Compound & System & Method & Remark & Shortest bond from adsorbate As to surface Zn [Å] & Largest change in As-H bond length on adsorption [Å] \\
\hline
AsH$_{3}$(ads) on surface-fluorinated wurtzite-structure ZnO(10$\bar{1}$0) with 11.9 F per 100 Å² & molecularly adsorbed at 0.75 per nm² & r²SCAN+rVV10 & the surface is metastable, as it has a lower form & 2.64 & -0.016 \\